{"compound": "gas-phase dissociative ionization e⁻ + InMe(SMe) → InMe + SMe⁺ (rearranged) + 2 e⁻", "method": "B2GP-PLYP-D3(BJ)//ωB97X-D3(BJ)", "remark": "not checked against measurements", "thermodynamic threshold (T = 0 K) [eV]": 9.45}
{"compound": "amorphous Ga-Zn oxide (Ga:Zn = 1:2)", "system": "O atom (neighbours Ga at 1.83 Å (which has 4 O), Zn at 1.88 Å (4 O), Zn at 1.92 Å (4 O); 3.75 Å from the defect) at an O vacancy (charge +2; the missing O was bonded to 1 Ga and 2 Zn; nearest metals Zn at 2.4 Å, Ga at 2.4 Å, Zn at 3.0 Å, Zn at 3.2 Å and Zn at 3.5 Å)", "method": "r2SCAN", "remark": "such values missed their lab check; a learned potential made the glass", "¹⁷O QCC (C_Q) [MHz]": 4.91, "electric-field-gradient (EFG) asymmetry η": 0.62}